First-principles data

With PBEsol ΔSCF on r2SCAN geometries, we obtain for a vacancy of Hf in monoclinic HfO2 [P21/c] (charge -4, atom: Hf with 7 O at 1.93 to 2.41 Å, 3.1 Å from the defect) (remark: such values missed their lab check, which had only other elements; the frozen core may make Hf's shifts 10 to 20% too large) a Hf 4f core-level shift relative to the perfect crystal of -1.16 eV.